Computed values

GLLB-SC predicts that Li5PS4Cl2 (space group Amm2) (+0.5% biaxial strain in the (001) plane) has a calculated smallest direct gap of 4.834 eV.